Relaxed structures from a DFT study of interstitial Cl at the 90° Shockley partial in Si (Fd-3m)

They can include metastable forms and reference structures, such as a clean host or a free molecule. Learned potentials proposed many of the starting structures, and made any amorphous part.

The defect in the dipole's cell (ClSi576, charge -1), relaxed in r2SCAN:
577
Lattice="18.8433 -18.9121 -0.0004 21.0148 18.9121 -0.0003 0 0 15.3992" pbc="T T T"
Si 16.456 -12.992 0.035
Si 23.088 -12.996 0.044
Si 18.671 -12.207 0.034
Si 25.26 -12.163 0.041
Si 11.925 -9.848 0.023
Si 25.222 -9.83 -0.002
Si 7.477 -6.649 0.042
Si 9.703 -5.784 0.041
Si 30.729 3.388 0.038
Si 30.721 5.803 0.028
Si 32.949 6.668 0.034
Si 28.498 9.868 0.021
Si 15.166 12.165 0.011
Si 21.754 12.217 0.018
Si 17.339 12.999 0.023
Si 23.973 12.994 0.033
Si 21.017 -16.155 0.088
Si 16.56 -15.35 0.07
Si 9.696 -3.369 0.064
Si 31.763 -2.887 0.095
Si 5.068 -2.749 0.095
Si 35.362 2.759 0.075
Si 8.658 2.895 0.129
Si 4.349 3.565 0.095
Si 17.241 15.352 0.067
Si 23.873 15.354 0.074
Si 19.418 16.159 0.074
Si 4.746 -0.394 0.243
Si 37.945 -0.395 0.15
Si 2.492 0.4 0.162
Si 35.685 0.401 0.189
Si 31.32 -0.604 0.458
Si 9.097 0.617 0.532
Si 29.063 -0.606 1.421
Si 11.363 0.622 1.432
Si 24.645 0.443 1.627
Si 15.747 -0.403 1.711
Si 19.873 -3.551 1.842
Si 26.413 -3.567 1.844
Si 13.142 -3.477 1.825
Si 28.634 -2.885 1.797
Si 15.436 -2.746 1.829
Si 22.099 -2.734 1.834
Si 22.402 -0.389 1.771
Si 18.001 0.391 1.786
Si 18.301 2.738 1.821
Si 24.985 2.778 1.797
Si 11.791 2.902 1.788
Si 27.281 3.503 1.808
Si 14.006 3.594 1.805
Si 20.535 3.552 1.836
Si 14.065 5.934 1.845
Si 15.289 -9.841 1.922
Si 21.943 -9.845 1.921
Si 28.518 -9.795 1.879
Si 17.518 -9.06 1.916
Si 10.814 -9.017 1.947
Si 24.138 -9.037 1.916
Si 30.728 -6.783 1.864
Si 17.542 -6.7 1.879
Si 24.15 -6.692 1.881
Si 32.916 -5.993 1.942
Si 13.076 -5.855 1.877
Si 19.77 -5.907 1.877
Si 26.353 -5.912 1.87
Si 20.647 5.912 1.867
Si 27.351 5.878 1.867
Si 29.604 6.645 1.94
Si 16.272 6.703 1.863
Si 22.868 6.734 1.858
Si 9.691 6.799 1.868
Si 16.285 9.049 1.899
Si 29.614 9.045 1.945
Si 22.902 9.088 1.902
Si 11.902 9.812 1.868
Si 18.484 9.851 1.906
Si 25.14 9.85 1.925
Si 18.442 12.205 1.942
Si 17.71 -16.141 1.998
Si 19.905 -15.348 2.004
Si 13.097 -13.01 1.961
Si 19.793 -12.994 1.963
Si 15.322 -12.208 1.954
Si 21.989 -12.199 1.961
Si 10.824 -6.617 1.954
Si 6.32 -5.88 1.971
Si 32.866 -3.666 1.991
Si 6.246 -3.51 2.01
Si 34.992 -2.763 2.001
Si 8.467 -2.646 2.024
Si 31.972 2.669 1.988
Si 5.446 2.767 2.032
Si 34.192 3.532 1.988
Si 7.575 3.658 2.04
Si 7.513 5.99 1.972
Si 25.111 12.22 1.958
Si 20.641 13.001 1.952
Si 20.536 15.355 1.993
Si 22.734 16.148 2.005
Si 1.431 -0.402 2.079
Si 34.645 -0.411 2.141
Si 39.049 0.413 2.054
Si 5.806 0.419 2.199
Si 32.371 0.327 2.289
Si 8.087 -0.31 2.389
Si 12.378 -0.309 3.426
Si 28.083 0.343 3.438
Si 25.756 -0.367 3.465
Si 14.667 0.402 3.601
Si 29.645 -3.729 3.745
Si 12.021 -2.648 3.741
Si 19.102 -0.417 3.707
Si 21.37 0.412 3.724
Si 15.013 2.745 3.721
Si 28.425 2.682 3.717
Si 17.236 3.537 3.747
Si 23.868 3.623 3.701
Si 10.785 3.755 3.735
Si 18.636 -9.842 3.845
Si 25.222 -9.823 3.845
Si 14.166 -9.046 3.842
Si 20.849 -9.048 3.841
Si 27.416 -9.039 3.806
Si 14.188 -6.67 3.805
Si 20.869 -6.691 3.804
Si 27.41 -6.713 3.799
Si 29.632 -6.038 3.779
Si 16.436 -5.909 3.797
Si 23.082 -5.884 3.799
Si 16.538 -3.551 3.758
Si 23.177 -3.527 3.756
Si 18.789 -2.76 3.761
Si 25.387 -2.696 3.755
Si 21.638 2.765 3.755
Si 17.338 5.895 3.784
Si 23.988 5.966 3.772
Si 10.789 6.061 3.777
Si 13.007 6.744 3.775
Si 19.552 6.701 3.794
Si 26.255 6.674 3.811
Si 13.001 9.067 3.796
Si 19.578 9.059 3.829
Si 26.273 9.056 3.846
Si 15.201 9.839 3.83
Si 21.792 9.856 3.839
Si 21.013 -16.153 3.94
Si 16.58 -15.34 3.916
Si 16.469 -12.982 3.882
Si 23.087 -12.993 3.893
Si 18.681 -12.199 3.881
Si 25.259 -12.158 3.89
Si 11.931 -9.84 3.87
Si 7.477 -6.646 3.891
Si 9.705 -5.781 3.89
Si 9.695 -3.368 3.913
Si 31.8 -2.912 3.926
Si 5.068 -2.747 3.948
Si 35.39 2.771 3.914
Si 30.754 3.408 3.878
Si 4.347 3.566 3.946
Si 30.733 5.818 3.871
Si 32.96 6.678 3.881
Si 28.501 9.872 3.869
Si 15.164 12.174 3.873
Si 21.755 12.215 3.877
Si 17.343 12.996 3.873
Si 23.971 12.999 3.887
Si 17.246 15.346 3.918
Si 23.872 15.358 3.928
Si 19.423 16.158 3.924
Si 38.001 -0.39 3.981
Si 2.482 0.401 4.024
Si 35.775 0.421 4.001
Si 8.657 2.897 3.977
Si 4.74 -0.392 4.1
Si 31.432 -0.623 4.267
Si 9.095 0.618 4.38
Si 29.232 -0.6 5.237
Si 24.534 0.606 5.208
Si 11.364 0.624 5.279
Si 15.75 -0.404 5.541
Si 28.649 -2.851 5.648
Si 18.008 0.392 5.608
Si 11.788 2.906 5.634
Si 24.986 2.875 5.621
Si 28.52 -9.799 5.721
Si 30.723 -6.767 5.72
Si 17.543 -6.698 5.727
Si 24.15 -6.683 5.731
Si 13.08 -5.853 5.725
Si 19.77 -5.913 5.724
Si 26.353 -5.881 5.717
Si 19.872 -3.557 5.689
Si 13.144 -3.476 5.673
Si 26.418 -3.522 5.695
Si 22.112 -2.768 5.689
Si 15.438 -2.746 5.672
Si 22.426 -0.425 5.675
Si 18.307 2.738 5.665
Si 27.349 3.45 5.691
Si 14.004 3.592 5.653
Si 20.539 3.554 5.677
Si 27.379 5.845 5.737
Si 14.063 5.932 5.693
Si 20.65 5.912 5.713
Si 16.27 6.703 5.713
Si 22.88 6.707 5.72
Si 9.693 6.796 5.713
Si 11.9 9.823 5.72
Si 13.117 -12.988 5.808
Si 19.79 -12.995 5.815
Si 15.337 -12.196 5.801
Si 21.988 -12.199 5.812
Si 15.295 -9.831 5.77
Si 21.942 -9.844 5.771
Si 17.522 -9.057 5.764
Si 10.82 -9.012 5.797
Si 24.14 -9.032 5.765
Si 10.826 -6.614 5.802
Si 32.909 -5.97 5.806
Si 6.321 -5.882 5.822
Si 34.991 -2.764 5.847
Si 32.023 2.709 5.813
Si 34.229 3.558 5.827
Si 7.513 5.99 5.82
Si 29.62 6.654 5.789
Si 16.284 9.049 5.75
Si 22.909 9.068 5.759
Si 29.618 9.052 5.792
Si 25.141 9.848 5.771
Si 18.482 9.854 5.759
Si 18.439 12.208 5.798
Si 25.112 12.219 5.807
Si 20.638 13.005 5.807
Si 20.533 15.361 5.848
Si 17.702 -16.141 5.855
Si 19.9 -15.35 5.858
Si 32.847 -3.637 5.867
Si 6.246 -3.511 5.861
Si 8.467 -2.647 5.874
Si 1.413 -0.4 5.946
Si 34.767 -0.4 5.937
Si 39.02 0.41 5.932
Si 5.446 2.767 5.881
Si 7.575 3.659 5.889
Si 22.731 16.152 5.86
Si 32.566 0.385 6.022
Si 5.809 0.42 6.05
Si 8.089 -0.31 6.238
Cl 26.322 0.099 6.492
Si 12.383 -0.308 7.271
Si 14.677 0.401 7.442
Si 29.281 0.354 7.434
Si 19.072 -0.41 7.54
Si 27.42 -9.045 7.645
Si 27.41 -6.72 7.64
Si 29.627 -6.014 7.635
Si 16.442 -5.903 7.647
Si 29.615 -3.696 7.608
Si 23.094 -3.607 7.644
Si 16.537 -3.546 7.604
Si 18.791 -2.757 7.609
Si 12.023 -2.648 7.589
Si 21.312 0.417 7.564
Si 15.016 2.744 7.568
Si 28.629 2.673 7.592
Si 21.62 2.76 7.6
Si 17.238 3.536 7.592
Si 23.878 3.546 7.595
Si 10.785 3.755 7.585
Si 17.339 5.893 7.632
Si 23.992 5.909 7.639
Si 10.788 6.06 7.625
Si 13.007 6.74 7.621
Si 19.554 6.698 7.641
Si 26.246 6.669 7.649
Si 13.002 9.062 7.641
Si 16.455 -12.992 7.737
Si 23.086 -12.995 7.743
Si 18.669 -12.213 7.735
Si 25.26 -12.159 7.738
Si 18.62 -9.858 7.696
Si 11.947 -9.815 7.721
Si 25.221 -9.825 7.694
Si 20.832 -9.076 7.693
Si 14.179 -9.032 7.693
Si 7.478 -6.652 7.741
Si 14.195 -6.66 7.656
Si 20.836 -6.726 7.659
Si 23.045 -5.947 7.66
Si 9.705 -5.785 7.74
Si 25.33 -2.986 7.701
Si 30.852 3.505 7.727
Si 30.782 5.881 7.72
Si 32.996 6.715 7.732
Si 19.578 9.057 7.678
Si 26.269 9.053 7.69
Si 15.198 9.84 7.68
Si 21.792 9.854 7.687
Si 28.501 9.863 7.72
Si 15.159 12.176 7.723
Si 21.755 12.213 7.725
Si 17.335 13.005 7.727
Si 23.972 12.998 7.736
Si 21.013 -16.154 7.792
Si 16.561 -15.35 7.774
Si 9.697 -3.37 7.763
Si 31.728 -2.791 7.759
Si 5.067 -2.748 7.798
Si 35.365 2.765 7.779
Si 8.657 2.897 7.826
Si 4.347 3.565 7.796
Si 17.236 15.359 7.773
Si 23.871 15.358 7.778
Si 19.415 16.163 7.78
Si 31.46 -0.427 7.906
Si 37.949 -0.391 7.869
Si 2.485 0.401 7.878
Si 35.692 0.408 7.913
Si 4.742 -0.392 7.951
Si 9.099 0.618 8.229
Si 25.89 -0.855 8.386
Si 11.368 0.625 9.126
Si 28.1 -0.71 9.174
Si 15.745 -0.405 9.394
Si 13.142 -3.477 9.523
Si 28.542 -2.975 9.533
Si 15.437 -2.747 9.523
Si 22.282 -0.413 9.518
Si 18 0.389 9.461
Si 18.301 2.737 9.515
Si 25.01 2.744 9.502
Si 11.79 2.907 9.483
Si 27.339 3.436 9.487
Si 20.535 3.549 9.53
Si 14.006 3.592 9.501
Si 14.064 5.932 9.54
Si 21.921 -9.874 9.625
Si 15.287 -9.84 9.625
Si 28.518 -9.798 9.57
Si 17.515 -9.064 9.619
Si 24.114 -9.082 9.621
Si 10.816 -9.018 9.649
Si 24.104 -6.753 9.595
Si 30.722 -6.78 9.558
Si 17.533 -6.704 9.582
Si 26.326 -6.078 9.611
Si 13.078 -5.855 9.577
Si 19.759 -5.919 9.581
Si 32.89 -5.941 9.634
Si 26.373 -3.784 9.624
Si 19.845 -3.562 9.55
Si 22.068 -2.764 9.563
Si 24.47 0.441 9.614
Si 27.366 5.836 9.553
Si 20.648 5.907 9.562
Si 29.613 6.639 9.638
Si 16.27 6.702 9.561
Si 22.879 6.702 9.566
Si 9.692 6.797 9.561
Si 16.283 9.048 9.598
Si 29.614 9.04 9.647
Si 22.909 9.065 9.605
Si 11.901 9.813 9.563
Si 25.14 9.847 9.616
Si 18.481 9.854 9.606
Si 18.438 12.21 9.645
Si 17.696 -16.147 9.707
Si 19.893 -15.359 9.709
Si 13.099 -13.004 9.668
Si 19.78 -13.008 9.667
Si 15.323 -12.208 9.659
Si 21.976 -12.221 9.664
Si 10.824 -6.618 9.655
Si 6.321 -5.884 9.671
Si 32.815 -3.595 9.676
Si 6.248 -3.512 9.71
Si 34.964 -2.751 9.699
Si 8.469 -2.647 9.723
Si 31.974 2.702 9.705
Si 5.446 2.767 9.732
Si 34.198 3.538 9.7
Si 7.576 3.659 9.739
Si 7.512 5.99 9.67
Si 25.112 12.218 9.654
Si 20.637 13.004 9.654
Si 20.53 15.359 9.697
Si 22.729 16.15 9.71
Si 1.413 -0.402 9.796
Si 34.551 -0.41 9.831
Si 39.02 0.407 9.786
Si 5.812 0.42 9.9
Si 32.237 0.342 9.963
Si 8.093 -0.31 10.088
Si 12.381 -0.307 11.122
Si 27.782 0.342 11.256
Si 14.672 0.401 11.295
Si 12.023 -2.648 11.44
Si 19.03 -0.41 11.414
Si 21.257 0.414 11.445
Si 15.013 2.744 11.418
Si 21.622 2.755 11.449
Si 17.237 3.534 11.443
Si 23.887 3.551 11.435
Si 10.787 3.756 11.434
Si 18.623 -9.854 11.55
Si 14.159 -9.054 11.545
Si 20.836 -9.066 11.545
Si 27.425 -9.097 11.521
Si 27.421 -6.791 11.529
Si 14.182 -6.676 11.508
Si 20.847 -6.71 11.513
Si 29.625 -6.062 11.478
Si 16.43 -5.913 11.502
Si 23.057 -5.914 11.513
Si 29.622 -3.754 11.459
Si 16.523 -3.553 11.461
Si 23.139 -3.56 11.487
Si 18.771 -2.761 11.471
Si 25.353 -2.777 11.479
Si 25.549 -0.403 11.487
Si 28.37 2.655 11.458
Si 17.338 5.891 11.48
Si 23.989 5.912 11.484
Si 10.789 6.062 11.475
Si 13.008 6.74 11.47
Si 19.552 6.698 11.49
Si 26.245 6.665 11.487
Si 26.268 9.049 11.531
Si 13.001 9.062 11.489
Si 19.578 9.057 11.525
Si 15.194 9.85 11.519
Si 21.792 9.853 11.532
Si 21.011 -16.158 11.641
Si 16.559 -15.353 11.626
Si 16.455 -12.995 11.589
Si 23.083 -13.003 11.596
Si 18.669 -12.212 11.586
Si 25.256 -12.173 11.593
Si 11.923 -9.85 11.574
Si 25.217 -9.843 11.551
Si 7.477 -6.652 11.591
Si 9.704 -5.785 11.591
Si 9.697 -3.37 11.612
Si 31.747 -2.87 11.637
Si 5.069 -2.749 11.647
Si 35.361 2.76 11.633
Si 30.717 3.38 11.596
Si 4.345 3.559 11.647
Si 30.713 5.798 11.581
Si 32.944 6.664 11.586
Si 28.498 9.863 11.57
Si 15.15 12.191 11.554
Si 21.755 12.213 11.571
Si 17.331 13.006 11.571
Si 23.971 12.997 11.583
Si 17.226 15.359 11.617
Si 23.873 15.357 11.626
Si 19.406 16.162 11.624
Si 37.917 -0.395 11.697
Si 2.486 0.398 11.726
Si 35.645 0.397 11.736
Si 8.659 2.896 11.676
Si 4.744 -0.394 11.8
Si 31.25 -0.594 11.982
Si 9.102 0.618 12.079
Si 29.003 -0.626 12.957
Si 11.371 0.625 12.979
Si 15.728 -0.404 13.253
Si 17.976 0.395 13.33
Si 11.79 2.908 13.334
Si 28.526 -9.822 13.44
Si 30.727 -6.79 13.412
Si 17.533 -6.705 13.432
Si 24.139 -6.707 13.438
Si 13.074 -5.858 13.428
Si 19.759 -5.915 13.432
Si 26.346 -5.942 13.422
Si 19.856 -3.559 13.399
Si 26.396 -3.604 13.398
Si 13.138 -3.48 13.376
Si 28.609 -2.906 13.353
Si 15.429 -2.748 13.379
Si 22.08 -2.747 13.404
Si 22.315 -0.398 13.369
Si 24.53 0.427 13.371
Si 18.302 2.74 13.367
Si 24.961 2.76 13.375
Si 27.258 3.502 13.381
Si 14.007 3.591 13.353
Si 20.537 3.553 13.378
Si 14.064 5.932 13.391
Si 20.647 5.911 13.411
Si 27.34 5.875 13.425
Si 16.27 6.703 13.407
Si 22.877 6.709 13.411
Si 9.697 6.779 13.423
Si 16.282 9.051 13.438
Si 11.904 9.805 13.417
Si 13.088 -13.017 13.515
Si 19.786 -13.001 13.516
Si 15.314 -12.215 13.506
Si 21.983 -12.207 13.514
Si 21.936 -9.855 13.474
Si 15.283 -9.846 13.474
Si 17.511 -9.065 13.468
Si 10.811 -9.022 13.499
Si 24.132 -9.05 13.469
Si 10.822 -6.621 13.504
Si 32.904 -5.975 13.495
Si 6.321 -5.883 13.52
Si 32.837 -3.641 13.55
Si 31.954 2.662 13.545
Si 34.177 3.524 13.542
Si 7.514 5.984 13.523
Si 29.595 6.637 13.495
Si 29.611 9.039 13.497
Si 22.907 9.069 13.451
Si 25.14 9.846 13.462
Si 18.481 9.853 13.453
Si 18.437 12.208 13.49
Si 25.112 12.217 13.501
Si 20.635 13.006 13.498
Si 20.529 15.36 13.54
Si 17.699 -16.147 13.555
Si 19.896 -15.355 13.557
Si 6.248 -3.512 13.559
Si 34.972 -2.759 13.554
Si 8.469 -2.647 13.572
Si 1.405 -0.405 13.635
Si 39.005 0.403 13.616
Si 5.448 2.764 13.581
Si 7.577 3.654 13.59
Si 22.73 16.148 13.556
Si 34.593 -0.413 13.694
Si 5.816 0.418 13.747
Si 32.301 0.315 13.844
Si 8.095 -0.31 13.936
Si 12.38 -0.307 14.978
Si 28.028 0.324 14.968
Si 25.735 -0.402 15.146
Si 14.671 0.403 15.157
Si 27.41 -6.729 15.35
Si 29.63 -6.051 15.327
Si 29.63 -3.746 15.294
Si 16.528 -3.552 15.31
Si 23.168 -3.537 15.321
Si 18.778 -2.758 15.318
Si 25.387 -2.74 15.308
Si 12.021 -2.647 15.292
Si 19.044 -0.41 15.264
Si 21.27 0.418 15.286
Si 15.015 2.747 15.272
Si 28.401 2.664 15.279
Si 21.614 2.762 15.306
Si 17.238 3.539 15.296
Si 23.864 3.582 15.294
Si 10.788 3.749 15.289
Si 17.338 5.897 15.331
Si 23.979 5.936 15.337
Si 10.792 6.053 15.335
Si 13.009 6.738 15.323
Si 19.554 6.698 15.342
Si 13.004 9.059 15.344
Si 18.629 -9.849 15.397
Si 14.16 -9.052 15.394
Si 20.842 -9.055 15.392
Si 27.417 -9.052 15.357
Si 14.184 -6.674 15.358
Si 20.862 -6.699 15.358
Si 16.431 -5.911 15.351
Si 23.073 -5.892 15.355
Si 26.23 6.695 15.351
Si 19.578 9.057 15.375
Si 26.262 9.069 15.39
Si 15.203 9.832 15.373
Si 21.79 9.86 15.378
